## aqueous conversion of [Co(C3H6NO2)(H2O)4]⁺ (octahedral, quartet, ligand bound by 1 amine N and 1 carboxyl O) to [Co(C3H6NO2)(H2O)5]⁺ (octahedral, quartet, ligand bound by 1 amine N), balanced by liquid water; ligand, in any protonation state: L-alaninate
LC-ωPBE-D3(BJ)/SMD//B3LYP-D4 with no outer waters results
remark: not checked against measurements
standard Gibbs energy change at 25 °C: 42.7 kJ/mol

## tetragonal CuAl2 (I4/mcm), tin substituting for copper (SnCu), rich conditions defined by equilibrium with the elemental solids or by vacancy formation energies falling to zero, other intermetallic or compound phases disregarded
PBEsol on r2SCAN geometries results
remark: not checked against measurements
solution energy (Cu-rich, Sn from bulk Sn): 2.01 eV
solution energy (Al-rich, Sn from bulk Sn): 1.48 eV